Calculated properties

- orthorhombic BaIn$_{2}$GaGe (space group Imm2, #44): DFT (r2SCAN) shear modulus of elasticity 19.8 GPa, elastic modulus (E) 51.8 GPa, transverse contraction ratio 0.31, density ρ 6.30 g/cm^3, inverse volume compressibility 45.8 GPa, Ranganathan–Ostoja-Starzewski anisotropy index 2.3
- Sr2Pd4In3Sb (space group P-4m2): DFT (r2SCAN) cell volume per atom 23.5 Å³ per atom
- InPO4 (space group C2221): r2SCAN shifted to the HSE06 gap refractive index n$_{a}$ at 589 nm 1.66, n (E ∥ b, λ = 589 nm) 1.72, n (E ∥ c, λ = 589 nm) 1.71 [experimental value: InPO4 (orthorhombic, Cmcm): refractive index = 1.618 (middle principal value)]
- bixbyite-type Cr$_{2}$O$_{3}$: r2SCAN+U bulk modulus B 219 GPa [experimental value: Cr2O3 (corundum, R-3c): bulk modulus = 224 GPa]
- cubic Nb$_{3}$V (space group Fm$\bar{3}$m, #225): DFT (r2SCAN) (remark: metallic, and in good metals electrons carry most of the heat) electronic contribution to the thermal conductivity at 300 K (Wiedemann–Franz law) 25 W/m·K, Pugh's ratio B/G 3.91, longitudinal elastic wave velocity (v$_{l}$) 5.15 km s⁻¹, S-wave velocity V$_{S}$ 2.25 km s⁻¹, mean sound velocity v$_{m}$ 2.54 km s⁻¹, Debye temperature 293 K, κ$_{ph}$,min 0.80 W/m·K [experimental value: Nb0.75V0.25 (alloy, Im-3m): Debye temperature = 278 K (calorimetric)]
- trigonal KLaPuBr$_{6}$ (space group P$\bar{3}$1c, #163): r2SCAN+U occupation n_5f per Pu atom 5.9, occupied Pu 5f band centre relative to the VBM -0.34 eV, occupation n_4p per Br atom 5.4, occupied Br 4p band centre relative to the VBM -4.80 eV
- tetragonal ordered In$_{2.5}$Ga$_{0.5}$Sn$_{2}$ (space group P4/mmm, #123): DFT (r2SCAN) occupation n_4p per Ga atom 1.7, band center ε_4p − E$_{F}$ of occupied Ga states -3.60 eV, occupation n_5s per Sn atom 1.6, band center ε_5s − E$_{F}$ of occupied Sn states -6.50 eV, occupation n_5p per Sn atom 2.3, band center ε_5p − E$_{F}$ of occupied Sn states -3.07 eV
- SrFe4Am3O12 (space group Pm): r2SCAN+U occupation n_2p per O atom 5.0, band center ε_2p − E$_{F}$ of occupied O states -3.46 eV
- monoclinic La$_{2}$PN (space group P2/c, #13): DFT (r2SCAN) formation energy relative to the convex hull 100 meV/atom, E$_{coh}$ 5.59 eV per atom, density ρ 5.45 g/cm^3
- rhombohedral PbSb$_{2}$Te$_{4}$ (space group R$\bar{3}$m, #166): DFT (r2SCAN) r²SCAN bandgap excluding SOC 0.49 eV
- K2Na2Sm4Nb2O13 (space group C2/c): DFT (r2SCAN) zz component of the K electric-field-gradient tensor in its principal axis system 1.26 ×10²¹ V/m², quadrupole asymmetry parameter for potassium 0.78, absolute value of eQV_zz/h at the potassium nucleus 1.84 MHz, highest nuclear quadrupole resonance frequency of potassium 1.01 MHz, zz component of the Na electric-field-gradient tensor in its principal axis system 0.69 ×10²¹ V/m², quadrupole asymmetry parameter for sodium 0.15
- BaRhPtIn2 (space group P4/nmm): DFT (r2SCAN) optical reflectivity R at 450 nm 48 %, optical reflectivity R at 550 nm 60 %, optical reflectivity R at 633 nm 66 %, optical reflectivity R at 650 nm 65 %